Simulation summary

HF-modified H:Si0.5Ge0.5(100)-(2×1) (2.4 added HF/nm², originally one H per dimer atom), recoil ejection of H from the surface, 1.22 nm² slab at 0 K, H launched along the outward normal from 1.66 Å below the top atom, 1 bond to substrate Ge by DFT-r2SCAN (remark: Bader's method divides the host's own bonds unreliably) → average net atomic charge (Bader) per Ge atom bonded to it before the recoil is applied 0.09 e